r2SCAN meta-GGA run on NaAuO₂ (Cmcm) finished: hole conductivity effective mass (directional harmonic mean) = 2.000 m0
r²SCAN+D3(BJ)-ATM run on C8H5ClN4 (P-1) finished: hole conductivity effective mass (directional harmonic mean) = 2.111 m0